Simulation summary

single Au adatom on α-cristobalite SiO2(101) with 4.9 single silanols per nm², unreacted with the surface by rev-vdW-DF2 (remark: the same calculation in r2SCAN+rVV10 missed its lab check) → atomic binding energy to the surface, referenced to the atom in vacuum (positive if bound) 0.37 eV
lone Ru adatom on TiN(111) with F filling all the sites that the next N layer would occupy, including any reaction with the surface by r2SCAN+rVV10 (remark: this method missed its lab check; it reacts with the surface, and a lower structure may well be missing; an idealized termination) → atomic binding energy to the surface, referenced to the atom in vacuum (positive if bound) 2.60 eV
a single Ti adatom on Si(111), with one CH3 on each top Si atom, unreacted with the surface by r2SCAN+rVV10 (remark: this method missed its lab check; an atom lies within the surface) → atomic binding energy to the surface, referenced to the atom in vacuum (positive if bound) 2.19 eV
a single Ru adatom on bare monoclinic HfO2(-111), unreacted with the surface by PBEsol (remark: the same calculation in r2SCAN+rVV10 missed its lab check; rests on an intact structure that is metastable against reacting with the surface) → atomic binding energy to the surface, referenced to the atom in vacuum (positive if bound) 3.39 eV
single Ti adatom on hydroxylated α-Al2O3(0001), with 15.3 bridging OH per nm², including any reaction with the surface by r2SCAN+rVV10 (remark: this method missed its lab check; it reacts with the surface, and a lower structure may well be missing) → atomic binding energy to the surface, referenced to the atom in vacuum (positive if bound) 1.35 eV
Sn adatom on Ru(0001), unreacted with the surface by PBEsol (remark: the same calculation in r2SCAN+rVV10 missed its lab check; the program warned about an electronic state) → atomic binding energy to the surface, referenced to the atom in vacuum (positive if bound) 4.78 eV
Mo monomer on monolayer MoS₂, unreacted with the surface by HSE06+D3(BJ)//r2SCAN+rVV10 (remark: the same calculation in r2SCAN+rVV10 missed its lab check) → atomic binding energy to the surface, referenced to the atom in vacuum (positive if bound) 1.47 eV
isolated Cu adatom on the bare GaN(10-10) surface, unreacted with the surface by HSE06+D3(BJ)//r2SCAN+rVV10 (remark: the same calculation in r2SCAN+rVV10 missed its lab check) → atomic binding energy to the surface, referenced to the atom in vacuum (positive if bound) 2.15 eV